Calculated properties

amorphous Ta40W35Si25 (without spin, neighbours within 0.45 Å of the summed covalent radii) was studied in r2SCAN (remark: a learned potential made the glass), where its mean number of Si neighbours of Si equals 0.35, its mean number of Ta neighbours of Si equals 5.43, its mean number of W neighbours of Si equals 3.55, its mean number of Si neighbours of Ta equals 3.39, its mean number of Ta neighbours of Ta equals 5.65 and its mean number of W neighbours of Ta equals 5.48.